Simulation summary

harmonic transition-state theory on r2SCAN+rVV10//rev-vdW-DF2 predicts that Al(C$_2$H$_5$)(acac)* → Al(C$_2$H$_5$)* + acac* on the Al-terminated Ni$_2$Al$_3$(10-11) surface (acac: acetylacetonate) (remark: the same calculation in rev-vdW-DF2 missed its lab check on barriers) has a 200 °C forward rate constant, log10(k/s⁻¹) of -2.0, a 300 °C forward rate constant, log10(k/s⁻¹) of 0.6, a 400 °C forward rate constant, log10(k/s⁻¹) of 2.5 and a log₁₀(k_−1/s⁻¹), reverse step, per site with θ = 1 for each reacting adsorbate, T = 300 °C of 1.7. DFT-r2SCAN predicts that Ca on Ga's site next to Hf on Ga's site in beta-Ga2O3 in C2/m (in its lowest form at each charge) (remark: not checked against measurements) has a relaxation volume in charge state 0 of 20.2 Å³, a dE_f/dε for biaxial strain in the (001) plane, tension positive, q = 0 of -334 meV/% and a ∂E$_{form}$/∂ε for [100] uniaxial loading with free lateral relaxation, tensile strain positive, charge 0 of -70 meV/%. r2SCAN + Landauer transport gives Mn at the Σ13 (510)[001] symmetric tilt grain boundary in bcc Mo (substituting for Mo, 3.95 solute atoms per nm²) (remark: this method missed its lab check on pure metals' clean boundaries; the functionals differ widely on the added resistance; what a magnetic solute adds depends strongly on the functional; the functionals differ on the solute's moment; may not be converged) a specific resistance of the spin-up channel of 1.65 fΩ m² and a specific resistance of the spin-down channel of 1.25 fΩ m². ωB97X-D3(BJ) gives MoOCl$_3$ + Si$_2$Cl$_6$ → MoO(SiCl$_3$)Cl$_2$ + SiCl$_4$ (silylation, gas phase) a length of the new molybdenum–silicon bond in the first reaction product of 2.47 Å, a Mayer bond order of the new Mo-Si bond in the first product of 0.96, a Mo Hirshfeld charge (first product) of 0.63 e, a distance between the newly bonded Si and Cl atoms in the second product of 2.02 Å, a Mayer bond order of the new Si-Cl bond in the second product of 1.25 and a Si Hirshfeld charge (product 2) of 0.34 e.